- amorphous InGaZnO4, Zn atom (bonded to 3 O; to 4 O without the defect; 2.10 Å from the defect) at an O vacancy (charge 0; the missing O was bonded to 2 Ga and 1 Zn; nearest metals In at 2.1 Å, Zn at 2.1 Å, Ga at 2.2 Å, Ga at 2.9 Å and In at 3.2 Å): r2SCAN (remark: not checked against measurements; a learned potential made the glass; with the core hole its sign may differ) Zn 1s BE shift (initial state only) vs. mean Zn BE of the defect-free film 0.33 eV, defect-induced initial-state shift in the Zn 1s binding energy of the same atom 0.86 eV
- In-Zn-O in the amorphous phase (In:Zn at. ratio 1:3), Zn atom (bonded to 4 O and 1 H; to 4 O without the defect; 1.74 Å from the defect) at interstitial H (charge -1; as H on metal; nearest metals Zn at 1.7 Å, Zn at 1.7 Å, Zn at 2.9 Å, In at 2.9 Å and Zn at 3.1 Å): r2SCAN (remark: not checked against measurements; a learned potential made the glass; usually not the lowest form at this charge; without the cell's charged background, about 0.2 eV higher per unit of positive charge; with the core hole its sign may differ) Zn 1s BE shift (initial state only) vs. mean Zn BE of the defect-free film 0.58 eV, defect-induced initial-state shift in the Zn 1s binding energy of the same atom 0.15 eV